Computed values

Compound; Space group; System; Functional; Result
trigonal Al₂P (aluminum phosphide); P3̄m1, #164; -; HISS; lowest optical phonon at the zone centre (negative if imaginary) 107.3 cm⁻¹
orthorhombic Y-Sc-Pd-Cu compound YScPdCu; Amm2, #38; -; DFT (PBEsol); "lowest optical phonon at the zone centre (negative if imaginary) 101.9 cm⁻¹; electron-phonon coupling constant λ 0.318; electrons' mean free path at 300 K 5.947 nm"
Ba3B2Ti3O12; P-62m; -0.8% biaxial strain in the (0001) plane; DFT (PBEsol); "lowest optical phonon at the zone centre (negative if imaginary) -165.2 cm⁻¹; mean electronic relative permittivity 5.081; long-wavelength refractive index (mean over directions) 2.254; birefringence (extraordinary less ordinary index) 0.191"
rhombohedral Ga₂Al₅P₇ (gallium aluminum phosphide); R3m, #160; -; r2SCAN meta-GGA; "lowest optical phonon at the zone centre (negative if imaginary) 53.12 cm⁻¹; mean lattice thermal conductivity at 300 K 51.22 W/(m K); lattice thermal conductivity across the c axis at 300 K 62.13 W/(m K); lattice thermal conductivity along the c axis at 300 K 29.39 W/(m K); mean lattice thermal conductivity at 300 K with a single isotope of each element 52.16 W/(m K)"
cubic Mg-Zn-Ga compound MgZnGa; F4̄3m, #216; -; GAM; lowest optical phonon at the zone centre (negative if imaginary) 140.7 cm⁻¹
tetragonal Ba₂P (barium phosphide); I4/mmm, #139; on the lattice of Ba2As; r2SCAN meta-GGA; lowest optical phonon at the zone centre (negative if imaginary) -37.45 cm⁻¹
cubic TiCa₂GeO₆; Fm3̄m, #225; -; rigid-ion Morse (force field); lowest optical phonon at the zone centre (negative if imaginary) -143.7 cm⁻¹
Cu2CdHfS2Se2; Fmm2; -; SevenNet-0 (machine-learned potential); lowest optical phonon at the zone centre (negative if imaginary) 40.05 cm⁻¹